Computed values

At the DFT-PBE level, a Ni atom occupying a Co lattice site in Fe₇Co (Im-3m) (substitution level 1/4) shows a substitution energy of 0.18 eV.